a-InGaZnO4, O atom (bonded to 2 In and 2 Zn at 1.87 to 2.26 Å), defect-free quenched configuration #8
functional: HSE06 on r²SCAN geometries
remark: such values missed their lab check; a learned potential made the glass
¹⁷O quadrupolar coupling constant C_Q: -1.08 MHz